Calculations on Ca6SnS8 (space group Fm-3m, #225) with DFT-PBEsol (remark: doubtful) yield a mean clamped-ion dielectric constant of 5.308 and a polarization-averaged long-wavelength refractive index of 2.304.
With DFT-PBEsol, we obtain for Zr2RuSi2 (space group Immm, #71) (-0.5% uniaxial deformation along [001]) a calculated energy band gap of 0.00 eV.
Calculations on V8SeS3 (space group I4mm) with HSE06+D3(BJ) yield a calculated energy band gap of 0.00 eV.
With DFT-PBEsol, we obtain for GdTeCl (space group P4/nmm, #129) a net spin moment of 2.33 μ_B/atom.
With WC, we obtain for HfTiSn2C4 (space group P3m1, #156) a calculated energy band gap of 1.06 eV.
Calculations on Hf2ZrGa3Al6 (space group Fmmm, #69) (-0.8% (001) biaxial strain) with DFT-r2SCAN (remark: without LO-TO splitting) yield an ω_max(Γ) of 355 cm^-1.
With GW (G0W0 from HSE06), we obtain for Al7N3Sb4 (space group R3, #146) a calculated energy band gap of 1.43 eV.
With LDA (VWN), we obtain for LaMo2Si2C (space group P4/mmm, #123) a DOS within ~0.2 eV of E_F of 0.507 states/eV per atom.
Calculations on In6AlN7 (space group I-4m2) with PET-MAD-S 1.6 (machine-learned potential) yield a G_Hill of 61.64 GPa, an E_VRH of 162.2 GPa, a C11 of 252.0 GPa, a C12 of 62.12 GPa, a C13 of 124.8 GPa and a C33 of 194.8 GPa.
Calculations on FrLiZnPo2 (space group I-4m2) with DFT-PBEsol yield a mean atomic volume of 33.0 A^3/atom.
Calculations on LiYSSe (space group R3m, #160) with MACE-MPA-0 (machine-learned potential) yield a G_Hill of 21.74 GPa, an E_VRH of 55.62 GPa, a C11 of 95.08 GPa, a C12 of 29.69 GPa, a C13 of 19.20 GPa and a C33 of 62.51 GPa.
Calculations on Na2AgCl3 (space group Immm, #71) (+1% (001) biaxial strain) with PBE0 yield a calculated E_g^dir of 5.206 eV, an E_strained − E_unstrained of 0.662 meV per atom and an average in-plane normal stress (+ tensile, − compressive) of 0.472 GPa.